1. Pt2PdCs2Se4 in Fmmm: MS2 (remark: doubtful: it includes the strain energy of another functional's geometry) ΔE_mix vs. Fmmm Cs2Pt3Se4 and Fmmm Cs2Pd3Se4 -3.615 meV per atom